Simulation summary

Compound & Space group & System & Theory & Remark & Result \\
\hline
Ag$_5$Cu$_4$ & I4/mmm & - & EAM (force field) & - & polycrystalline shear modulus in the Voigt-Reuss-Hill approximation 28.99 GPa; aggregate Young's modulus Y (VRH) 80.18 GPa; single-crystal elastic constant C11 146.8 GPa; single-crystal elastic constant C12 81.63 GPa; single-crystal elastic constant C13 111.2 GPa; single-crystal elastic constant C33 130.0 GPa \\
La2Ni4GaSi3 & P-4m2 & neutral Ga-on-Ni antisite (site 2 of 3), 30-atom cell, from the pure elements & r2SCAN+rVV10 & doubtful: it includes the strain energy of another functional's geometry & energy of formation 0.1 eV \\
YFe$_4$As$_2$(1 0 0) slab & P4$_2$/mnm & 3.6 Å film & HSE06 hybrid DFT & - & calculated bandgap 0.0 eV \\
Zn2SnSiN4 & Pmn21 & - & AM05 & doubtful: it includes the strain energy of another functional's geometry & formation enthalpy -0.5 eV/atom \\
Sr2AsI & R-3m & (11-20) surface, 18.2 Å film & HISS & - & conduction band minimum below the vacuum level 2.1 eV \\
AgCu$_3$Al$_2$ & P3m1 & V$_\text{Ag}^{×}$, 54-atom cell & DFT-LDA & - & DOS within ~0.4 eV of E$_F$ 0.300 states/eV per atom \\
Al4Hf2NbC6 & R-3m & V substituting for Hf, 1 in 8 & SevenNet-l3i5 (machine-learned potential) & - & substitution energy 2.1 eV \\
BiAlO$_3$ & - & (001)-cut slab, about 10 Å thick (on the ordered crystal's own axes) & DFT-LDA & - & ionization potential 6.1 eV \\
Ta$_2$NbMoSe$_8$ & Imm2 & Ta$_\text{i}^{×}$, 24-atom cell & r2SCAN+rVV10 & doubtful: the cells may differ in a second way, such as a distortion that only some of them made, so their differences needn't come from the stated change & DOS within ~0.4 eV of E$_F$ 0.412 states/eV per atom \\
Fe$_2$SN$_3$ & Pm & - & r2SCAN meta-GGA & doubtful: the cell isn't fully relaxed & bulk elastic modulus 184 GPa \\
Fe$_3$CoNi(1 1 0) slab & P4mm & 5.2 Å film & GGA-PBEsol & - & average distance from each atom to its closest neighbor 2.405 Å; extent of the slab's atomic coordinates along the surface normal 3.877 Å; shortest interatomic distance d$_{min}$ 2.365 Å \\
Sc3Hf4Zr4 & Immm & (110) surface, 7.7 Å film & PET-OMat-S (machine-learned potential) & - & surface energy per unit area 1.4 J/m^2 \\